Computed values

According to r²SCAN-D4//ωB97X-D3(BJ), the gas-phase dissociation Nb(SiMe3)F4 → NbF4 + SiMe3 (remark: not checked against measurements) has a BDE(0 K) of 2.00 eV.

According to RPBE+D4, Al diffusion along the coherent interface of Cu(111) with two sheets of h-BN (1:1 supercell match, relative rotation 0°, with the strain (0.7% and 0.7%) applied to BN) (remark: the same calculation in r2SCAN missed its lab check; an idealized interface) has a relative energy of substitutional Al, referenced to the most stable Al state there of 0.00 eV, an energy of the Al–vacancy pair on the Cu lattice sites above the Al ground-state configuration there of 1.22 eV and an energy penalty for Al as an interstitial or interstitialcy relative to its most stable state there of 1.43 eV.

At the optB88-vdW//rev-vdW-DF2 level, dissociation of adsorbed SiHCl3 into SiCl3* and H* on Si-terminated NiSi2(111) bearing 5.2 CH2CHCH2 per nm² (cell cross-section 1.15 nm^2) (remark: the same calculation in rev-vdW-DF2 missed its lab check on clean surfaces' barriers; the layer has a lower arrangement that the search missed; the surface itself rearranges; the search may have missed a lower arrangement of the layer; no saddle was found on the path) shows a maximum energy along the proposed reaction path, relative to the gas-phase reactant of 0.39 eV.

According to ωB97M-V/SMD//B3LYP-D4, the aqueous cleavage of the Ge-O bond of Ge(GeH3)(OH)2-OGeH3 (a cluster model of germanium's native oxide) by F⁻ (3 further explicit waters, etchant at 1 mol/L, associative path) (remark: this method missed its lab check) has a complexation free energy at 25 °C (reactant complex minus separated reactants) of 27.9 kJ mol⁻¹, a Gibbs energy of activation Δ‡G for TS1 measured from the isolated reactants (formation of the Ge-F bond, 25 °C) of 43.5 kJ mol⁻¹, a ΔG_IM relative to the sum of the isolated reactants (adduct intermediate, T = 25 °C) of 30.4 kJ mol⁻¹, a Gibbs free energy change ΔG on going from the separated reactants to the second TS (Ge–O scission) at 25 °C of 76.8 kJ mol⁻¹ and a free energy of the product complex with respect to the isolated reactants at 25 °C of 34.5 kJ mol⁻¹.